Relaxed structures from a DFT study of a free-standing (001) film of 6 cation layers cut from polar orthorhombic (Pca21) HfO2; polar axis c, 1×2 cell, with 2 × (OH⁻ added on the positive face and H⁺ added on the negative face), doped with 1 Be for Hf and 1 O vacancy per 52 Å² cell

They can include metastable forms, forms that only their symmetry keeps from distorting, and reference structures, such as a clean host or a free molecule. Many lattices were held, and may come from another functional. Learned potentials proposed many of the starting structures, and made any amorphous part.

A film (1 Be, 4 H, 23 Hf and 49 O atoms), relaxed in r2SCAN+rVV10:
77
Lattice="5.0147 0 0 0 10.4495 0 0 0 30.3" pbc="T T F"
H 1.701 1.932 6.987
O 2.316 1.299 7.388
H 3.611 4.783 7.4
O 2.849 4.164 7.451
O 4.81 5.989 8.052
O 0.743 8.617 8.139
O 0.446 3.227 8.28
O 4.528 0.614 8.711
Hf 3.679 2.472 8.697
Hf 1.336 4.914 8.742
Hf 1.349 10.418 8.768
Hf 4.197 7.69 8.873
O 2.515 6.516 9.733
O 2.928 9.16 9.715
O 2.321 1.357 9.986
O 2.83 3.887 9.986
O 0.555 4.652 10.673
O 4.854 7.213 10.658
O 0.661 9.813 10.724
O 4.658 2.137 10.759
Hf 3.898 0.277 11.067
Hf 1.668 8.045 11.124
Hf 3.763 5.385 11.226
Hf 1.457 2.815 11.274
O 2.992 9.208 12.302
O 2.496 1.358 12.431
O 2.46 6.616 12.388
O 2.844 4.006 12.481
O 4.84 0.666 13.057
O 4.748 5.903 13.084
O 0.635 8.518 13.123
O 0.529 3.291 13.163
Hf 1.631 10.282 13.542
Hf 3.819 2.399 13.748
Hf 1.465 5.066 13.705
Hf 3.902 7.729 13.761
O 2.417 6.504 14.917
O 2.992 9.255 14.883
O 2.237 1.243 14.96
O 2.799 3.855 14.98
O 4.652 1.875 15.533
O 0.477 4.623 15.646
O 4.86 7.198 15.571
Be 1.322 7.016 15.995
Hf 1.378 2.734 16.205
Hf 3.688 5.451 16.213
Hf 3.575 0.132 16.343
O 0.371 10.35 17.061
O 2.055 6.639 17.335
O 2.682 4.069 17.472
O 2.547 1.474 17.559
O 2.855 9.291 17.807
O 0.249 3.233 17.914
O 4.432 6.04 18.089
Hf 1.156 5.072 18.478
Hf 1.321 10.348 18.813
Hf 3.404 7.672 18.943
Hf 3.594 2.703 18.989
O 0.159 8.67 19.285
O 4.823 1.082 19.762
O 2.082 3.861 19.892
O 1.938 6.386 19.891
O 2.345 1.37 20.103
O 2.451 9.089 20.378
O 4.553 3.89 20.495
O 4.273 6.748 20.812
Hf 0.836 7.925 21.145
Hf 3.006 5.125 21.229
Hf 3.651 0.297 21.437
Hf 1.067 2.515 21.414
O 4.938 9.352 22.112
O 4.492 1.806 22.317
O 2.034 3.9 22.442
O 1.972 0.807 22.541
O 1.956 6.686 22.454
H 1.258 0.186 22.766
H 1.665 6.369 23.313
